First-principles data

Crystal & Symmetry & System & Method & Result \\
\hline
NdP$_{5}$ & P2$_{1}$/m & at 600 K & r2SCAN & median speed (heat carriers along the worst direction) 1.7 km/s; median lifetime (heat carriers along the worst direction) 8.9 ps \\
Cu$_{2}$HfS$_{5}$Sr$_{2}$ & C2/m & at 300 K & r2SCAN & median speed (heat carriers along the best direction) 1.7 km/s; median lifetime (heat carriers along the best direction) 4.7 ps \\
Al$_{3}$F$_{12}$NaRb$_{2}$ & P2$_{1}$/m & at 300 K & r2SCAN & median speed (heat carriers along the best direction) 2.0 km/s; median lifetime (heat carriers along the best direction) 0.78 ps \\
AgCaLaTe$_{3}$ & P2$_{1}$/m & at 300 K & r2SCAN+rVV10 & median speed (heat carriers along the best direction) 1.2 km/s; median lifetime (heat carriers along the best direction) 7.3 ps \\
CrPS$_{4}$ & P$\bar{1}$ & at 300 K & r2SCAN+rVV10 & median speed (heat carriers along the best direction) 3.2 km/s; median lifetime (heat carriers along the best direction) 11 ps \\
2H-MoTe$_{2}$ & - & at 600 K & r2SCAN+rVV10 & median speed (heat carriers along the worst direction) 0.99 km/s; median lifetime (heat carriers along the worst direction) 45 ps \\
Hf$_{2}$N$_{4}$Zr & Cmcm & at 300 K & r2SCAN & median speed (heat carriers along the worst direction) 1.9 km/s; median lifetime (heat carriers along the worst direction) 11 ps \\
LaMnN$_{2}$ & Pmmn & at 600 K & r2SCAN & median speed (heat carriers along the best direction) 2.7 km/s; median lifetime (heat carriers along the best direction) 2.3 ps \\